Q: What does PBEsol on r²SCAN geometries give for the γ-line for a rigid shift of 1/3[1-100] on the (0001) plane of silicon carbide (P6$_{3}$mc) (glide set) (remark: not checked against measurements)?
A: The unstable stacking fault energy γ$_{usf}$ with relaxation only normal to the slip plane is 2990 mJ/m² and the γ-surface energy at the full slip vector, atoms relaxed only perpendicular to the slip plane is -37.0 mJ/m².

Task: estimate the PBEsol on r²SCAN geometries result for the γ-line for a rigid shift of 1/2[1-10] on the (111) plane of zinc sulfide (F-43m) (on the shuffle plane, hole density n$_{h}$ = 2×10²⁰ /cm³ (free carriers)) (remark: not checked against measurements).
Answer: unstable stacking fault energy γ$_{usf}$ with relaxation only normal to the slip plane 933 mJ/m²